{"formula": "intermetallic Co3Ni3Cu2", "sg": "Pmm2, #25", "xc": "PET-OMat-S (machine-learned potential)", "shear modulus (Hill average) [GPa]": 77.65, "Young's modulus (Hill average) [GPa]": 203.9, "Poisson's ratio (Hill average)": 0.313, "longitudinal speed of sound in a polycrystal [km/s]": 5.627, "transverse speed of sound in a polycrystal [km/s]": 2.937, "elastic Debye temperature [K]": 439.0}
{"formula": "HgCdSeTe", "sg": "R3m, #160", "xc": "Stillinger-Weber (force field)", "shear modulus (Hill average) [GPa]": 19.50, "Young's modulus (Hill average) [GPa]": 51.36, "elastic constant C11 [GPa]": 75.37, "elastic constant C12 [GPa]": 34.50, "elastic constant C13 [GPa]": 30.77, "elastic constant C33 [GPa]": 77.19}
{"formula": "Mg5Zn2O7 (magnesium zinc oxide)", "sg": "C2/m, #12", "xc": "rigid-ion Morse (force field)", "shear modulus (Hill average) [GPa]": 104.2, "Young's modulus (Hill average) [GPa]": 260.5, "Poisson's ratio (Hill average)": 0.251, "longitudinal speed of sound in a polycrystal [km/s]": 8.247, "transverse speed of sound in a polycrystal [km/s]": 4.758, "elastic Debye temperature [K]": 745.5}
{"formula": "InAl2SbAs2", "sg": "Imm2", "xc": "PET-OMAD-S (machine-learned potential)", "shear modulus (Hill average) [GPa]": 26.42, "Young's modulus (Hill average) [GPa]": 68.55, "Poisson's ratio (Hill average)": 0.297, "Vickers hardness (empirical estimate) [GPa]": 3.989, "longitudinal speed of sound in a polycrystal [km/s]": 4.461, "transverse speed of sound in a polycrystal [km/s]": 2.396}
{"formula": "In2GaNAs2", "sg": "Imm2, #44", "xc": "PET-MAD-S 1.6 (machine-learned potential)", "shear modulus (Hill average) [GPa]": 35.12, "Young's modulus (Hill average) [GPa]": 91.74}
{"formula": "TiPtS2Se2", "sg": "P2/m", "xc": "PBE+D3(BJ)", "shear modulus (Hill average) [GPa]": 23.83, "Young's modulus (Hill average) [GPa]": 60.17}
{"formula": "ordered Sn0.875Si0.125", "sg": "P-43m, #215", "xc": "GGA-PBEsol", "shear modulus (Hill average) [GPa]": 24.57, "Young's modulus (Hill average) [GPa]": 62.64, "elastic constant C11 [GPa]": 69.99, "elastic constant C12 [GPa]": 34.45, "elastic constant C44 [GPa]": 30.54}
{"formula": "Zr2CrCN2", "sg": "P-3m1, #164", "xc": "PET-OMat-S (machine-learned potential)", "shear modulus (Hill average) [GPa]": 154.2, "Young's modulus (Hill average) [GPa]": 381.6, "elastic constant C11 [GPa]": 461.4, "elastic constant C12 [GPa]": 148.7, "elastic constant C13 [GPa]": 140.9, "elastic constant C33 [GPa]": 402.7}
{"formula": "Cd3S2Se", "sg": "P3m1, #156", "case": "under an applied pressure of 3 GPa", "xc": "PET-OMat-S (machine-learned potential)", "shear modulus (Hill average) [GPa]": 15.54, "Young's modulus (Hill average) [GPa]": 43.11, "elastic constant C11 [GPa]": 89.64, "elastic constant C12 [GPa]": 52.69, "elastic constant C13 [GPa]": 47.98, "elastic constant C33 [GPa]": 96.16}
{"formula": "sphalerite-type cadmium telluride", "xc": "CHGNet 0.3.0 (machine-learned potential)", "shear modulus (Hill average) [GPa]": 2.33, "Young's modulus (Hill average) [GPa]": 6.79, "elastic constant C11 [GPa]": 29.31, "elastic constant C12 [GPa]": 26.11, "elastic constant C44 [GPa]": 2.99, "Poisson's ratio (Hill average)": 0.458, "lab value": "shear modulus 14.2 GPa, Young's modulus 36.52 GPa (cubic), C11 53.51 GPa (zincblende, 298 K), C12 36.8 GPa (cubic, single crystal), C44 19.94 GPa (zincblende, 298 K), Poisson's ratio 0.41 (zincblende)"}
{"formula": "Ga2InPAs2", "sg": "I-4m2", "xc": "PET-OMat-S (machine-learned potential)", "shear modulus (Hill average) [GPa]": 33.68, "Young's modulus (Hill average) [GPa]": 85.01, "elastic constant C11 [GPa]": 109.9, "elastic constant C12 [GPa]": 23.34, "elastic constant C13 [GPa]": 44.51, "elastic constant C33 [GPa]": 91.63}
{"formula": "ordered Mg0.5Zn0.5F2", "sg": "Cmmm, #65", "xc": "RPBE", "shear modulus (Hill average) [GPa]": 41.57, "Young's modulus (Hill average) [GPa]": 107.9}
{"formula": "La2FeAlO6", "sg": "P4/mmm", "xc": "MACE-MPA-0 (machine-learned potential)", "shear modulus (Hill average) [GPa]": 103.1, "Young's modulus (Hill average) [GPa]": 259.4, "elastic constant C11 [GPa]": 307.1, "elastic constant C12 [GPa]": 111.7, "elastic constant C13 [GPa]": 116.7, "elastic constant C33 [GPa]": 300.2}
{"formula": "ordered Ta0.5Nb0.5C", "sg": "P-6m2, #187", "xc": "PET-OMat-S (machine-learned potential)", "shear modulus (Hill average) [GPa]": 104.1, "Young's modulus (Hill average) [GPa]": 276.9, "elastic constant C11 [GPa]": 434.9, "elastic constant C12 [GPa]": 180.2, "elastic constant C13 [GPa]": 155.2, "elastic constant C33 [GPa]": 613.5}
{"formula": "intermetallic Fe2PtPd", "sg": "P4/mmm, #123", "xc": "EAM (force field)", "shear modulus (Hill average) [GPa]": 55.44, "Young's modulus (Hill average) [GPa]": 151.8, "elastic constant C11 [GPa]": 256.1, "elastic constant C12 [GPa]": 171.9, "elastic constant C13 [GPa]": 178.4, "elastic constant C33 [GPa]": 199.3}
{"formula": "SnBeSe2", "sg": "R-3m", "xc": "GGA-PBE", "remark": "doubtful", "shear modulus (Hill average) [GPa]": 32.79, "Young's modulus (Hill average) [GPa]": 84.95, "elastic constant C11 [GPa]": 99.39, "elastic constant C12 [GPa]": 37.14, "elastic constant C13 [GPa]": 59.63, "elastic constant C33 [GPa]": 127.4}